First-principles data

1. monoclinic BiInPd2Sb (C2/m, monoclinic): SOGGA V/N 21.9 A^3/atom
2. ZrNbO4F (P2221), N substituting for O (next to 1 Nb), 1 in 16: r²SCAN+D3(BJ)-ATM net spin magnetic moment per cell 1 Bohr magnetons, largest local magnetic moment (spin contribution) 0.650 Bohr magnetons